DFT results

Within PET-MAD-S 1.6 (machine-learned potential), a Sn-on-Sb substitution (SnSb) in a sheet of Bi2Sb2Ga2Te9 (1 of 4 replaced) is found to have an energy of substitution of -0.15 eV.
YGaCu2O4 in No. 44 was studied in DFT-r2SCAN, where its formation energy from the elements equals -2.00 eV atom⁻¹.
The (110) surface of Mg3Sc4Rh in No. 123 (11.5 Å thin film) was studied in DFT-HSE06, where its N(E) within ~0.2 eV of EF equals 0.510 states/eV per atom and its maximum local spin moment equals 0.476 μ_B.
CaPdNiAl5 in No. 44 was studied in DFT-PBEsol, where its B0 equals 88 GPa.
Within DFT-r2SCAN, TiNb3Si2 in Fmm2 is found to have a N(E) within ~0.4 eV of EF of 0.646 states/eV per atom and a ΔH_mix relative to Ti2Si (I4/mcm) and Nb2Si (I4/mcm) of -13.89 meV atom⁻¹.
Within DFT-HSE06, the (11-20) surface of CrRh3 in No. 187 (8.0 Å thin film) (remark: doubtful: it includes the strain energy of another functional's geometry) is found to have a specific surface energy of 2.64 J m⁻².
VTa3NbC5 in No. 160 was studied in DFT-PBEsol, where its elastic modulus C33 equals 564.9 GPa, its elastic modulus C44 equals 262.2 GPa and its Poisson's ratio (Voigt–Reuss–Hill average) equals 0.225.
A neutral Al-on-Ca antisite in Ca2Ag3Ga4Al in P-4m2 (30-atom cell) was studied in BEEF-vdW, where its N(E) within ~0.4 eV of EF equals 0.410 states/eV per atom.
Within DFT-HSE06, BeCu2SnS4 in I-42m is found to have a calculated largest spacing between adjacent energy levels near the Fermi level of 1.303 eV and a calculated E_LUMO − E_HOMO of 1.303 eV.
The (110) surface of Ir2ZnGa in No. 123 (8.5 Å thin film) was studied in r2SCAN+SOC, where its specific surface energy equals 1.96 J m⁻².
Within DFT-HSE06, the (110) surface of Ti2FePtSb2 in No. 122 (6.4 Å thin film) is found to have an IP of 4.68 eV.
Ti2Fe2Co7Au in Cm (close pair) was studied in EAM (force field), where its E_int of the pair (< 0 for attraction) equals 0.086 eV.
The (100) surface of Ta2WMn in No. 51 (8.9 Å thin film) was studied in DFT-r2SCAN, where its specific surface energy equals 3.08 J m⁻².
Ni2ZnAl2 in P-3m1 was studied in DFT-r2SCAN, where its lattice constant a equals 4.000 Å and its c equals 4.876 Å.
Within DFT-HSE06, the (11-20) surface of Ba2PI in No. 166 (7.0 Å thin film) is found to have an IP of 3.22 eV.
A film, in (111) orientation, of Cu3Sn (≈9 Å thick, Sn → Al substitution at the outermost Sn sites) was studied in DFT-HSE06, where its calculated E_gap equals 0.00 eV.